crystal, system, functional, result
neutral Co atom interacting with a neutral Ba atom in vacuum, best candidate found for the electronic ground state, scalar-relativistic r²SCAN, energy gap between the two lowest electronic configurations found at 2 Å 0.11 eV; energy gap between the two lowest electronic configurations found at 2.2 Å 0.91 eV
neutral Nb atom interacting with a neutral Ba atom in vacuum, best candidate found for the electronic ground state, scalar-relativistic r²SCAN, energy gap between the two lowest electronic configurations found at 0.35 Å 0.35 eV; energy gap between the two lowest electronic configurations found at 0.4 Å 0.15 eV; energy gap between the two lowest electronic configurations found at 0.45 Å 0.22 eV; energy gap between the two lowest electronic configurations found at 0.5 Å 0.76 eV; energy gap between the two lowest electronic configurations found at 0.6 Å 0.12 eV; energy gap between the two lowest electronic configurations found at 0.7 Å 0.27 eV
neutral Te atom interacting with a neutral Cs atom in vacuum, best candidate found for the electronic ground state, scalar-relativistic r²SCAN, energy gap between the two lowest electronic configurations found at 0.35 Å 0.46 eV; energy gap between the two lowest electronic configurations found at 0.6 Å 0.68 eV; energy gap between the two lowest electronic configurations found at 0.8 Å 0.23 eV; energy gap between the two lowest electronic configurations found at 0.9 Å 0.47 eV; energy gap between the two lowest electronic configurations found at 1 Å 0.60 eV; energy gap between the two lowest electronic configurations found at 1.1 Å 0.48 eV
neutral S atom interacting with a neutral Re atom in vacuum, best candidate found for the electronic ground state, scalar-relativistic r²SCAN, energy gap between the two lowest electronic configurations found at 1.8 Å 0.07 eV; energy gap between the two lowest electronic configurations found at 2 Å 0.38 eV
an isolated pair of neutral Sn and Bi atoms, lowest electronic state found, scalar-relativistic r²SCAN, energy gap between the two lowest electronic configurations found at 0.9 Å 0.29 eV; energy gap between the two lowest electronic configurations found at 2.2 Å 0.68 eV; energy gap between the two lowest electronic configurations found at 2.4 Å 0.15 eV
neutral V atom interacting with a neutral Ga atom in vacuum, best candidate found for the electronic ground state, scalar-relativistic r²SCAN, energy gap between the two lowest electronic configurations found at 1.4 Å 0.23 eV; energy gap between the two lowest electronic configurations found at 1.5 Å 0.30 eV; energy gap between the two lowest electronic configurations found at 1.8 Å 0.24 eV; energy gap between the two lowest electronic configurations found at 2 Å 0.42 eV; energy gap between the two lowest electronic configurations found at 2.2 Å 0.53 eV
neutral Na atom interacting with a neutral Mo atom in vacuum, best candidate found for the electronic ground state, scalar-relativistic r²SCAN, energy gap between the two lowest electronic configurations found at 1.3 Å 0.33 eV; energy gap between the two lowest electronic configurations found at 1.4 Å 0.12 eV; energy gap between the two lowest electronic configurations found at 1.5 Å 0.06 eV; energy gap between the two lowest electronic configurations found at 1.6 Å 0.38 eV; energy gap between the two lowest electronic configurations found at 1.8 Å 0.94 eV; energy gap between the two lowest electronic configurations found at 2 Å 0.81 eV
isolated neutral Na–Na diatomic system, best candidate found for the electronic ground state, scalar-relativistic r²SCAN, energy gap between the two lowest electronic configurations found at 0.1 Å 0.42 eV; energy gap between the two lowest electronic configurations found at 0.25 Å 0.33 eV; energy gap between the two lowest electronic configurations found at 0.3 Å 0.67 eV; energy gap between the two lowest electronic configurations found at 0.35 Å 1 eV; energy gap between the two lowest electronic configurations found at 0.7 Å 0.85 eV
neutral Sr atom interacting with a neutral Lu atom in vacuum, best candidate found for the electronic ground state, scalar-relativistic r²SCAN, energy gap between the two lowest electronic configurations found at 1.4 Å 0.11 eV; energy gap between the two lowest electronic configurations found at 1.5 Å 0.26 eV; energy gap between the two lowest electronic configurations found at 1.6 Å 0.55 eV; energy gap between the two lowest electronic configurations found at 1.8 Å 0.47 eV; energy gap between the two lowest electronic configurations found at 2.2 Å 0.28 eV; energy gap between the two lowest electronic configurations found at 2.4 Å 0.48 eV
an isolated pair of neutral Mo and Pd atoms, lowest electronic state found, scalar-relativistic r²SCAN, energy gap between the two lowest electronic configurations found at 0.7 Å 0.43 eV; energy gap between the two lowest electronic configurations found at 0.8 Å 0.78 eV; energy gap between the two lowest electronic configurations found at 0.9 Å 0.64 eV; energy gap between the two lowest electronic configurations found at 1 Å 0.44 eV; energy gap between the two lowest electronic configurations found at 1.1 Å 0.09 eV; energy gap between the two lowest electronic configurations found at 1.2 Å 0.06 eV
neutral Mg atom interacting with a neutral Hg atom in vacuum, best candidate found for the electronic ground state, scalar-relativistic r²SCAN, energy gap between the two lowest electronic configurations found at 0.7 Å 0.37 eV; energy gap between the two lowest electronic configurations found at 0.8 Å 0.36 eV; energy gap between the two lowest electronic configurations found at 0.9 Å 0.54 eV; energy gap between the two lowest electronic configurations found at 1 Å 0.93 eV; energy gap between the two lowest electronic configurations found at 1.1 Å 0.01 eV; energy gap between the two lowest electronic configurations found at 1.2 Å 0.50 eV
neutral S atom interacting with a neutral Ag atom in vacuum, best candidate found for the electronic ground state, scalar-relativistic r²SCAN, energy gap between the two lowest electronic configurations found at 1.3 Å 0.73 eV; energy gap between the two lowest electronic configurations found at 1.4 Å 0.85 eV; energy gap between the two lowest electronic configurations found at 1.5 Å 0.92 eV; energy gap between the two lowest electronic configurations found at 1.6 Å 0.98 eV
neutral Cr atom interacting with a neutral Cs atom in vacuum, best candidate found for the electronic ground state, scalar-relativistic r²SCAN, energy gap between the two lowest electronic configurations found at 2.6 Å 0.59 eV; energy gap between the two lowest electronic configurations found at 2.8 Å 0.65 eV; energy gap between the two lowest electronic configurations found at 3 Å 0.66 eV
neutral Tc atom interacting with a neutral Pd atom in vacuum, best candidate found for the electronic ground state, scalar-relativistic r²SCAN, energy gap between the two lowest electronic configurations found at 1.3 Å 0.43 eV; energy gap between the two lowest electronic configurations found at 1.4 Å 0.43 eV; energy gap between the two lowest electronic configurations found at 1.5 Å 0.12 eV; energy gap between the two lowest electronic configurations found at 1.6 Å 0.15 eV; energy gap between the two lowest electronic configurations found at 1.8 Å 0.42 eV
neutral K atom interacting with a neutral Rb atom in vacuum, best candidate found for the electronic ground state, scalar-relativistic r²SCAN, energy gap between the two lowest electronic configurations found at 2.2 Å 0.99 eV; energy gap between the two lowest electronic configurations found at 2.4 Å 0.86 eV; energy gap between the two lowest electronic configurations found at 2.6 Å 0.78 eV; energy gap between the two lowest electronic configurations found at 2.8 Å 0.74 eV; energy gap between the two lowest electronic configurations found at 3 Å 0.70 eV; energy gap between the two lowest electronic configurations found at 3.25 Å 0.67 eV
an isolated pair of neutral Ti and Y atoms, lowest electronic state found, scalar-relativistic r²SCAN, energy gap between the two lowest electronic configurations found at 1.4 Å 0.17 eV; energy gap between the two lowest electronic configurations found at 1.5 Å 0.04 eV; energy gap between the two lowest electronic configurations found at 1.6 Å 0.23 eV; energy gap between the two lowest electronic configurations found at 1.8 Å 0.16 eV; energy gap between the two lowest electronic configurations found at 2.2 Å 0.05 eV